| Compound | Case | Functional | Remark | Energy of the heaped or upright form less the flat-lying form [eV] |
|---|---|---|---|---|
| a 4-atom Ti cluster on α-cristobalite SiO2(101) with 4.9 single silanols per nm² | unreacted with the surface | HSE06+D3(BJ)//r2SCAN+rVV10 | the same calculation in r2SCAN+rVV10 missed its lab check; may include a change of the surface itself; rests on an intact structure that is metastable against reacting with the surface; the flat form isn't level | -0.23 |
| tin cluster (n = 6) on a monolayer WSe₂ support | unreacted with the surface | rev-vdW-DF2 | the same calculation in r2SCAN+rVV10 missed its lab check; the flat form isn't level | -0.96 |
| cluster of 5 Ni atoms on Si(111) with each top Si atom bonded to one CH₃ | unreacted with the surface | PBEsol | the same calculation in r2SCAN+rVV10 missed its lab check; may include a change of the surface itself; an atom lies within the surface; a larger cell may hold a lower, longer shape; the flat form isn't level | 1.84 |
| copper cluster containing 6 atoms, supported on tantalum(110) | unreacted with the surface | RPBE | the same calculation in r2SCAN+rVV10 missed its lab check | 0.92 |
| Ru_6 cluster on the clean AlN(10-10) surface | unreacted with the surface | r2SCAN+rVV10 | this method missed its lab check; a larger cell may hold a lower, longer shape; the program warned about an electronic state; the flat form isn't level | 0.50 |
| cluster of 5 Cu atoms on the clean (100) surface of distorted cubic TaN | unreacted with the surface | RPBE | the same calculation in r2SCAN+rVV10 missed its lab check; a soft, vacancy-free slab, unlike the real crystal; the flat form isn't level | 0.26 |
| Ru_5 on ML 1T-PtSe₂ | unreacted with the surface | rev-vdW-DF2 | the same calculation in r2SCAN+rVV10 missed its lab check; rests on an intact structure that is metastable against reacting with the surface; the flat form isn't level | -0.67 |
| a 2-atom Mo cluster on bare β-Si3N4(0001) | unreacted with the surface | r2SCAN+rVV10 | this method missed its lab check; an atom lies within the surface; the surface is metastable, as it has a lower form; the flat form isn't level | -0.25 |
| Rh_6 cluster on the clean RuAl(110) surface | unreacted with the surface | PBEsol | the same calculation in r2SCAN+rVV10 missed its lab check; a larger cell may hold a lower, longer shape | 1.17 |
| Ti_4 cluster on the clean TiN(100) surface | unreacted with the surface | PBEsol | the same calculation in r2SCAN+rVV10 missed its lab check | 2.69 |
| Mn_4 on clean monoclinic HfO₂(-111) | unreacted with the surface | PBEsol | the same calculation in r2SCAN+rVV10 missed its lab check; the program warned about an electronic state; its magnetic state differs between methods | -0.06 |
| gold cluster containing 6 atoms, supported on ruthenium(0001) | unreacted with the surface | r2SCAN+rVV10 | this method missed its lab check; a larger cell may hold a lower, longer shape; the program warned about an electronic state | 0.48 |
| 6-atom Rh cluster on the hydroxylated α-Al₂O₃(0001) surface (bridging OH density 15.3 nm⁻²) | unreacted with the surface | HSE06+D3(BJ)//r2SCAN+rVV10 | the same calculation in r2SCAN+rVV10 missed its lab check; the program warned about an electronic state; the flat form isn't level | -2.40 |
| a 2-atom Sb cluster on monolayer MoS2 | unreacted with the surface | PBEsol | the same calculation in r2SCAN+rVV10 missed its lab check | 0.04 |
| Ir_2 cluster on the clean GaN(10-10) surface | unreacted with the surface | rev-vdW-DF2 | the same calculation in r2SCAN+rVV10 missed its lab check | 1.98 |
| silver cluster (n = 5) on a bare WC(0001) substrate with an tungsten-terminated surface | unreacted with the surface | r2SCAN+rVV10 | this method missed its lab check | 0.66 |